DFT results

Compound & Symmetry & Theory & Remark & Formation enthalpy [eV/atom] \\
\hline
NaCu3S2 & R-3m & LAK & doubtful: it includes the strain energy of another functional's geometry & -0.4 \\